Simulation summary

Q: What does optB88-vdW give for substitutional Sb on the S site (Sb(S)) (5-fold site) in AgLaBaS₃ (Cmcm) (1 of 18 replaced)?
A: The total magnetization of the cell is 1 μB and the maximum site-projected spin moment is 0.476 μB.

Q: What does HSE06 give for substitutional B on the N site (B(N)) (site 2 of 2) in 413 MAX phase AlTi₄N₃ (4.17% B-doped) (remark: doubtful)?
A: The total magnetization of the cell is 0.500 μB and the maximum site-projected spin moment is 0.086 μB.

Q: What does PBEsol give for substitutional Sb on the Se site (Sb(Se)) (6-fold site) in Cs₂Se₂O₅ (P1) (1 of 6 replaced)?
A: The total magnetization of the cell is 1 μB and the maximum site-projected spin moment is 0.269 μB.

Q: What does MS0 give for substitutional Bi on the S site (Bi(S)) in CuAu-ordered copper indium sulfide (1 of 16 replaced)?
A: The total magnetization of the cell is 0.901 μB and the maximum site-projected spin moment is 0.171 μB.